Calculated properties

r2SCAN on HSE06 geometries run on m-HfO₂, lanthanum on the hafnium site neighboring tungsten on the hafnium site, charge -2, spin 3/2, about C1 symmetry, nucleus: Hf with 7 O at 2.01 to 2.25 Å, 3.87 Å from the atom with the most spin finished: net unpaired spin inside the atomic Voronoi polyhedron = 0.035 electrons